Calculated properties

According to hybrid DFT (HSE06), K2S3 [Cmc21] has a calculated band gap of 2.4 eV.